Calculated properties

magnesium oxide, lithium-lithium pair (LiMg–LiMg), charge -1, spin 1/2, about C2v symmetry, nucleus: Li with 5 O at 2.02 to 2.19 Å, part of the defect, 2.33 Å from the atom with the most spin, mean of 2 alike by r²SCAN on HSE06 geometries (remark: HSE06, which gave the structure, may spread the hole too far) -> ⁷Li isotropic hyperfine coupling constant -3.16 MHz, ⁷Li dipolar hyperfine coupling T (A∥ = a_iso + 2T) 1.23 MHz, ⁷Li quadrupolar coupling constant C_Q -0.03 MHz, net spin within the atom's Voronoi cell -0.001 electrons
cubic diamond (carbon), substitutional lithium (LiC), charge -1, spin 1, about Cs symmetry, nucleus: Li with 6 C at 1.68 to 2.45 Å, part of the defect, 1.81 Å from the atom with the most spin by r²SCAN on HSE06 geometries -> ⁷Li isotropic hyperfine coupling constant -0.58 MHz, ⁷Li dipolar hyperfine coupling T (A∥ = a_iso + 2T) -3.01 MHz, ⁷Li quadrupolar coupling constant C_Q 0.60 MHz, net spin within the atom's Voronoi cell 0.184 electrons
wurtzite AlN (P63mc), Li on Al's site next to O on N's site, charge +1, spin 1, about Cs symmetry, nucleus: Li with 1 O at 1.94 Å and 3 N at 1.98 to 2.17 Å, part of the defect, 2.17 Å from the atom with the most spin by PBEsol on HSE06 geometries -> ⁷Li isotropic hyperfine coupling constant -5.47 MHz, ⁷Li dipolar hyperfine coupling T (A∥ = a_iso + 2T) -1.21 MHz, ⁷Li quadrupolar coupling constant C_Q 0.13 MHz, net spin within the atom's Voronoi cell 0.068 electrons
gallium nitride, lithium-manganese pair (LiGa–MnGa), charge +1, spin 1/2, about Cs symmetry, nucleus: Li with 3 N at 1.93 to 2.11 Å, part of the defect, 3.01 Å from the atom with the most spin by HSE06 hybrid DFT (remark: the ground state is unsure; may not be the lowest state of this charge; may be spin-contaminated) -> ⁷Li isotropic hyperfine coupling constant 8.84 MHz, ⁷Li dipolar hyperfine coupling T (A∥ = a_iso + 2T) -2.61 MHz, ⁷Li quadrupolar coupling constant C_Q 0.35 MHz, η 0.89, net spin within the atom's Voronoi cell -0.020 electrons, atomic s spin population ρ_s (PAW sphere) 0.001 electrons